Computed values

When Mg4S2SeTe (No. 8) is calculated with PBEsol, the Debye temperature from elastic wave velocities is 250.0 K.